Simulation summary

Calculations on N5Sc4Y (No. 12) with MACE-MPA-0 (machine-learned potential) yield an arithmetic mean of the Voigt and Reuss shear moduli of 148.2 GPa, a Young's modulus E in the Hill approximation of 348.4 GPa, a Poisson's ratio (Voigt–Reuss–Hill average) of 0.176, a longitudinal sound velocity v_l (polycrystalline) of 9.049 km/s, a polycrystalline shear wave velocity of 5.675 km/s and a θ_D from elastic constants of 807.6 K. Calculations on Cr2Cs2O7P2 (No. 44) with PBE+U yield a net magnetization of 0.46 Bohr magnetons per atom. Calculations on CsF3Sr (No. 221) with DFT-PBE yield a calculated band gap of 6.43 eV. With rigid-ion Morse (force field), we obtain for Li2O (Fm-3m) (+3.6% biaxial strain in the (001) plane, other dimensions held) a strain energy per atom of 16.54 meV/atom and a mean in-plane normal stress in the tension-positive convention of 8.151 GPa. Calculations on CdNiO2 (No. 166) (biaxially strained by +1.2% in the (0001) plane) with PET-OMat-S (machine-learned potential) yield an average volume per atom of 11.5 A^3/atom. Calculations on HfO9Pb3Ti2 (No. 164) with DFT-PBE yield a m_e* of 0.70 m0. Calculations on Al4GaInN6 (No. 156) (biaxially strained by +1.5% in the (0001) plane, cell otherwise fixed) with DFT-PBEsol yield a m_e* of 0.26 m0. Calculations on beta-N4Si3 (biaxially strained by +2.25% in the (11-20) plane) with MACE-MPA-0 (machine-learned potential) yield a strain energy per atom of 15.06 meV/atom and a mean in-plane normal stress in the tension-positive convention of 9.824 GPa. Calculations on Mo2Si6W (No. 21) with rSCAN (remark: doubtful: the gap is so narrow that the bands may be crossed or inverted) yield a calculated band gap of 0.04 eV. With DFT-PBE, we obtain for AsBiCoY2 (No. 194) a largest on-site spin moment of 0.970 μB. With hybrid DFT (HSE06), we obtain for a two-dimensional structure of ordered W0.5Mo0.5O3 (remark: doubtful) an ionisation energy of 9.80 eV. With SevenNet-0 (machine-learned potential), we obtain for GeTiZn2 (No. 123) an arithmetic mean of the Voigt and Reuss shear moduli of 12.03 GPa, a Young's modulus E in the Hill approximation of 34.73 GPa, an elastic modulus C11 of 139.7 GPa, an elastic modulus C12 of 117.4 GPa, an elastic modulus C13 of 79.97 GPa and an elastic modulus C33 of 111.4 GPa. With CHGNet 0.3.0 (machine-learned potential), we obtain for CaZn5 (No. 191) an arithmetic mean of the Voigt and Reuss shear moduli of 17.20 GPa, a Young's modulus E in the Hill approximation of 47.19 GPa, an elastic modulus C11 of 79.10 GPa, an elastic modulus C12 of 44.00 GPa, an elastic modulus C13 of 52.52 GPa and an elastic modulus C33 of 105.2 GPa. Calculations on Al3AsPSb (No. 156) with HSE06@PBE yield a calculated band gap of 1.12 eV. Calculations on ordered WS1.25Se0.75 (No. 156) (biaxially strained by -3% in the (0001) plane) with HSE06@PBE yield a calculated direct band gap of 2.233 eV. With PET-OMat-S (machine-learned potential), we obtain for CdCoS2 (No. 160) an average volume per atom of 21.8 A^3/atom.